Calculated properties

formula  symmetry  system  functional  remark  formation energy [eV atom⁻¹]
CsTlSnF6  #156  -  PBE+SOC  doubtful: it includes the strain energy of another functional's geometry  -2.5
Cu3AgI4  #215  -  WC  -  -0.3
WMoS4  -  nanosheet  LAK  doubtful: it includes the strain energy of another functional's geometry  -0.9
TiAsCl  P3m1  -  PBEsol  doubtful: it includes the strain energy of another functional's geometry  -0.9